DFT results

tetragonal (P42/nmc) Hf0.5Zr0.5O2 with Ce on 25% of the cation sites, stress-free, one quasi-random Hf12Zr12Ce8O64 cell
functional: DFT-HSE06
remark: not checked against measurements; the tetragonal cell is distorted, and is tetragonal only on average
mean electronic dielectric constant: 4.84

gallium-doped tetragonal Hf0.5Zr0.5O2 (space group P42/nmc) with Ga on 6.25% of its cation sites and compensating vacancies on 1.56% of its O sites, in-plane cell vectors of the polar phase's (111) plane scaled by +3% biaxial strain, own orientation of lowest energy, one special quasi-random Hf15Zr15Ga2O63 cell
functional: DFT-PBEsol
remark: not checked against measurements; the tetragonal cell is distorted, and is tetragonal only on average
mean electronic dielectric constant: 5.21

Pca2₁ HfO2 with 12.5% Lu on cation sites, compensated by vacancies on 3.12% of O sites, 0 GPa, Hf28Lu4O62 quasirandom supercell, single configuration
functional: r2SCAN+rVV10
remark: not checked against measurements
mean electronic dielectric constant: 4.60

Pca2₁ ZrO2 with 12.5% Nb on cation sites and 6.25% N on anion sites, 0 GPa, Zr28Nb4O60N4 quasirandom supercell, single configuration
functional: DFT-HSE06
remark: not checked against measurements
mean electronic dielectric constant: 5.06

zinc-doped tetragonal ZrO2 (space group P42/nmc) with Zn on 3.12% of its cation sites and compensating vacancies on 1.56% of its O sites, 0 GPa, Zr31ZnO63 quasirandom supercell, single configuration
functional: DFT (LDA)
remark: not checked against measurements
mean electronic dielectric constant: 5.54

scandium-doped tetragonal Hf0.5Zr0.5O2 (space group P42/nmc) with Sc on 18.8% of its cation sites and compensating vacancies on 4.69% of its O sites, 0 GPa, Hf13Zr13Sc6O61 quasirandom supercell, single configuration
functional: r2SCAN+rVV10
remark: not checked against measurements; the tetragonal cell is distorted, and is tetragonal only on average; nearer to cubic than to tetragonal
mean electronic dielectric constant: 4.83

Pca2₁ ZrO2 with 12.5% Y on cation sites, compensated by vacancies on 3.12% of O sites, film orientation (111), +2% biaxial strain, Zr28Y4O62 simulation cell, one quasi-random structure
functional: DFT-PBEsol
remark: not checked against measurements; the polar phase is strongly distorted; a more distorted form of the stress-free polar phase is lower
mean electronic dielectric constant: 5.28

tetragonal (P42/nmc) HfO2 with Ce on 6.25% of the cation sites, clamped to the polar phase's (001) plane at -3% biaxial strain, in its own lowest orientation, one quasi-random Hf30Ce2O64 cell
functional: r2SCAN+rVV10
remark: not checked against measurements
mean electronic dielectric constant: 4.91

V-doped monoclinic HfO2 (P21/c) with 12.5% of cation sites doped and charge-compensating cation vacancies on 3.12% of cation sites, 0 GPa, Hf27V4O64 quasirandom supercell, single configuration
functional: DFT-r2SCAN
remark: not checked against measurements
mean electronic dielectric constant: 4.82

P21/c monoclinic phase of HfO2 with Al dopants on 6.25% of cation sites and Nb co-dopants on 6.25%, 0 GPa, Hf28Al2Nb2O64 quasirandom supercell, single configuration
functional: DFT-PBEsol
remark: not checked against measurements
mean electronic dielectric constant: 5.02

aluminum- and scandium-doped Pca2_1 ZrO2 with the two dopants on 3.12% and 3.12% of the cation sites respectively and 1.56% of the O sites vacant for charge compensation, 0 GPa, Zr30AlScO63 quasirandom supercell, single configuration
functional: r2SCAN+rVV10
remark: not checked against measurements
mean electronic dielectric constant: 4.98

tetragonal (P42/nmc) ZrO2 with Gd on 6.25% of the cation sites and compensating vacancies on 1.56% of the O sites, stress-free, one quasi-random Zr30Gd2O63 cell
functional: DFT-PBEsol
remark: not checked against measurements
mean electronic dielectric constant: 5.52

gadolinium-doped tetragonal ZrO2 (space group P42/nmc) with Gd on 6.25% of its cation sites and compensating vacancies on 1.56% of its O sites, in-plane cell vectors of the polar phase's (001) plane scaled by -2% biaxial strain, own orientation of lowest energy, one special quasi-random Zr30Gd2O63 cell
functional: DFT (LDA)
remark: not checked against measurements
mean electronic dielectric constant: 5.53

sub-stoichiometric tetragonal ZrO2 (P42/nmc) with 3.12% uncompensated vacancies on O sites, sharing the in-plane lattice of the polar phase's (001) film at -2% biaxial strain, in the orientation where its own energy is lowest, Zr32O62 computational cell
functional: DFT-r2SCAN
remark: not checked against measurements
mean electronic dielectric constant: 5.57

monoclinic (P21/c) ZrO2 with La on 12.5% of the cation sites and Nb on 12.5% of the cation sites, stress-free, one quasi-random Zr24La4Nb4O64 cell
functional: DFT (LDA)
remark: not checked against measurements
mean electronic dielectric constant: 5.53

tetragonal Hf0.5Zr0.5O2:Ge (P42/nmc, Ge at 6.25% of cations), in-plane cell vectors of the polar phase's (111) plane scaled by -3% biaxial strain, own orientation of lowest energy, one special quasi-random Hf15Zr15Ge2O64 cell
functional: DFT-r2SCAN
remark: not checked against measurements; the tetragonal cell is distorted, and is tetragonal only on average
mean electronic dielectric constant: 4.75

monoclinic (P21/c) ZrO2 with Cd on 3.12% of the cation sites and compensating vacancies on 1.56% of the O sites, stress-free, one quasi-random Zr31CdO63 cell
functional: DFT (LDA)
remark: not checked against measurements
mean electronic dielectric constant: 5.26

yttrium-doped Hf0.5Zr0.5O2, monoclinic P21/c polymorph, 12.5% cation-site substitution, 3.12% of O sites vacant as compensation, 0 GPa, Hf14Zr14Y4O62 quasirandom supercell, single configuration
functional: r2SCAN+rVV10
remark: not checked against measurements
mean electronic dielectric constant: 4.58

tetragonal Hf0.5Zr0.5O2:Ce (P42/nmc, Ce at 12.5% of cations), 0 GPa, Hf14Zr14Ce4O64 quasirandom supercell, single configuration
functional: r2SCAN+rVV10
remark: not checked against measurements
mean electronic dielectric constant: 5.22

scandium-doped tetragonal Hf0.5Zr0.5O2 (space group P42/nmc) with Sc on 12.5% of its cation sites and compensating vacancies on 3.12% of its O sites, in-plane cell vectors of the polar phase's (001) plane scaled by 0% biaxial strain, own orientation of lowest energy, one special quasi-random Hf14Zr14Sc4O62 cell
functional: r2SCAN+rVV10
remark: not checked against measurements
mean electronic dielectric constant: 4.84

tetragonal (P42/nmc) Hf0.5Zr0.5O2 with Mg on 3.12% of the cation sites, compensating vacancies on 1.56% of the O sites and uncompensated vacancies on 3.12% of the O sites, stress-free, one quasi-random Zr16Hf15MgO61 cell
functional: DFT-PBEsol
remark: not checked against measurements; the tetragonal cell is distorted, and is tetragonal only on average; the cell is held, and may deform if free
mean electronic dielectric constant: 5.95

tetragonal Hf0.5Zr0.5O2:Ce (P42/nmc, Ce at 6.25% of cations), in-plane cell vectors of the polar phase's (001) plane scaled by -1% biaxial strain, own orientation of lowest energy, one special quasi-random Hf15Zr15Ce2O64 cell
functional: DFT (LDA)
remark: not checked against measurements
mean electronic dielectric constant: 5.57

lutetium-doped tetragonal Hf0.5Zr0.5O2 (space group P42/nmc) with Lu on 18.8% of its cation sites and compensating vacancies on 4.69% of its O sites, 0 GPa, Hf13Zr13Lu6O61 quasirandom supercell, single configuration
functional: DFT-HSE06
remark: not checked against measurements; the tetragonal cell is distorted, and is tetragonal only on average; nearer to cubic than to tetragonal
mean electronic dielectric constant: 4.38

polar orthorhombic (Pca21) ZrO2 with Sc on 12.5% of the cation sites and Nb on 12.5% of the cation sites, stress-free, one quasi-random Zr24Sc4Nb4O64 cell
functional: r2SCAN+rVV10
remark: not checked against measurements
mean electronic dielectric constant: 5.21